compound; symmetry; case; method; remark; result
a free-standing (101) film of 8 cation layers cut from polar orthorhombic (Pca21) Hf0.5Zr0.5O2; -; polar axis c, Hf and Zr in alternate planes, with 1 × (O added as a peroxide) on each face per 37 Å² cell; r²SCAN+rVV10; "not checked against measurements; it may have no barrier to the lower form; only metastable"; deviation of the cation interplanar spacing d_7,8 from its bulk value (planes indexed from the surface with positive polarization charge) -11.4 %
amorphous Al2O3 with one added Ag atom; -; q = +1, midgap Fermi level, mean over the most stable site in each supercell; PBEsol on r²SCAN geometries; "not checked against measurements; a learned potential made the glass; the glass settled further in some cells"; "E_sol (ref. bulk Ag) 1.75 eV; E_sol vs. isolated Ag atom -1.34 eV"
amorphous indium gallium zinc oxide (In:Ga:Zn = 2:1:2 in atomic ratio) with interstitial hydrogen; -; mean over 4 sites with 2 In around the hydroxyl's O; HSE06; "a learned potential made the glass; not checked against measurements"; lowest one-hop O–O proton transfer barrier, q = +1 0.97 eV
α-cristobalite SiO2(101) with 4.9 single silanols per nm²; -; "band of the O-H stretch of weakly hydrogen-bonded OH bonded to Si (the higher in wavenumber of 2 such; 2 modes per cell) at the reacting site before the step O-H* + Mo(NtBu)2(NMe2)2 → O-Mo(NtBu)2(NMe2)* + HNMe2, 1.6 nm² cell"; PBEsol; "not checked against measurements; rough, from few k-points"; infrared intensity per cell, sum of the two in-plane polarizations 790 km/mol
non-crystalline Si3N4 with surface concentrations [NH2] = 4.3 nm⁻² and [NH] = 4.3 nm⁻²; -; etch step (*N)2(*NH)SiF + HF(g) + NH3(g) → (*N)(*NH)SiF2 + *NH + NH3(g) (HF breaking the Si-N back bond (to *N), with NH3 as the proton's relay), fourfold-coordinated Si, initially 1.61 Å from F and 1.70/1.78/1.82 Å from its N neighbors, 1.78 Å bond dissociates, 1.16 nm² simulation cell; HSE06-D3(BJ)//r²SCAN+rVV10; "not checked against measurements; one patch of a glass that a learned potential made; one site of one small amorphous model; the surface is metastable, as it has a lower form"; "energy change on co-adsorbing the two unreacted molecules (negative means bound) -1.42 eV; reaction energy E_rxn (separated reactants to separated products, best of the sites sampled) -2.11 eV"
amorphous 3:2:1 indium-gallium-zinc oxide; -; "Zn atom (neighbours O at 1.94, 1.97, 2.02 and 2.08 Å; nearest metal In at 3.00 Å; 2.35 Å from the defect) at an O vacancy (charge +2; the missing O was bonded to 1 Ga and 3 Zn; nearest metals Zn at 2.4 Å, Zn at 2.5 Å, Zn at 2.6 Å, Ga at 2.7 Å and In at 3.1 Å)"; r2SCAN; "such values missed their lab check; a learned potential made the glass"; "⁶⁷Zn quadrupole coupling constant (C_Q) 46.4 MHz; quadrupolar asymmetry 0.17"
ZrB2; P6/mmm; Rh migration by the interstitial mechanism; RPBE on r²SCAN geometries; "not checked against measurements; may not be converged with the cell's size"; solution energy at the highest saddle point, relative to bulk Rh 10.14 eV
gaseous Sn(SiH3)4; -; name: tetrakis(silyl)tin; binary-encounter-Bethe (BEB) theory on G0W0 levels//ωB97X-D3(BJ); not checked against measurements; "kiz (Maxwellian, Te = 2 eV) 9.3e-16 m³/s; kiz (Maxwellian, Te = 3 eV) 7.1e-15 m³/s; kiz (Maxwellian, Te = 5 eV) 4.3e-14 m³/s; kiz (Maxwellian, Te = 10 eV) 2e-13 m³/s"